Calculated properties

PBEsol+D3(BJ) gives SnCl3Br (Pmn21) (at 2 GPa) a harmonic mean of the directional hole effective masses of 1.625 m0.